{"formula": "Ba2CdTe3", "sg": "Pnma", "xc": "r²SCAN+rVV10, quasi-harmonic to first order", "mean linear thermal expansion from 300 to 1000 K by r2SCAN [10⁻⁶/K]": 16.4, "thermal pressure coefficient at 300 K by r2SCAN [MPa/K]": 1.57, "mean Grüneisen parameter at 300 K by r2SCAN": 1.45, "mean linear thermal expansion at 300 K by r2SCAN [10⁻⁶/K]": 16.2}
{"formula": "stannite-type Cu₂ZnSiTe₄", "xc": "r²SCAN+rVV10, quasi-harmonic to first order", "mean linear thermal expansion from 300 to 1000 K by r2SCAN [10⁻⁶/K]": 9.8, "thermal pressure coefficient at 300 K by r2SCAN [MPa/K]": 1.65, "mean Grüneisen parameter at 300 K by r2SCAN": 1.10, "mean linear thermal expansion at 300 K by r2SCAN [10⁻⁶/K]": 9.3}